DFT results

[r2SCAN+rVV10] SnBr4 (#14): average Sn Bader charge = 1.73 e, average Br Bader charge = -0.43 e
[r2SCAN meta-GGA] K2In3 (#139): average K Bader charge = 0.75 e, average In Bader charge = -0.50 e
[r2SCAN meta-GGA] Ta2Pt3S8 (#55): average Pt Bader charge = 0.18 e, average Ta Bader charge = 2.07 e, average S Bader charge = -0.58 e
[r2SCAN meta-GGA] MnFeZnN (#160): average Mn Bader charge = 0.90 e, average Fe Bader charge = 0.75 e, average Zn Bader charge = -0.15 e, average N Bader charge = -1.49 e
[r2SCAN meta-GGA] La2RuCuZn (#11): average La Bader charge = 1.15 e, average Ru Bader charge = -1.25 e, average Cu Bader charge = -0.49 e, average Zn Bader charge = -0.56 e
[r2SCAN meta-GGA] Dy2Ni12P7 (#174): average Dy Bader charge = 1.62 e, average Ni Bader charge = 0.10 e, average P Bader charge = -0.64 e
[r2SCAN meta-GGA] α-EuB2O4: average Eu Bader charge = 1.66 e, average B Bader charge = 2.42 e, average O Bader charge = -1.62 e
[r2SCAN meta-GGA] SmCo4B (#191): average Sm Bader charge = 1.47 e, average Co Bader charge = -0.24 e, average B Bader charge = -0.52 e
[r2SCAN+U] TlCuPuBr5 (#15): average Tl Bader charge = 0.74 e, average Cu Bader charge = 0.58 e, average Pu Bader charge = 1.93 e, average Br Bader charge = -0.65 e
[r2SCAN meta-GGA] NbWIr2 (P4/mmm): average Nb Bader charge = 1.35 e, average W Bader charge = 0.74 e, average Ir Bader charge = -1.04 e
[r2SCAN meta-GGA] SrCaAl (#62): average Sr Bader charge = 1.24 e, average Ca Bader charge = 1.21 e, average Al Bader charge = -2.45 e
[r2SCAN+rVV10] C12H4Br4O2 (#14): average C Bader charge = 0.15 e, average H Bader charge = 0.14 e, average O Bader charge = -1.17 e, average Br Bader charge = -0.01 e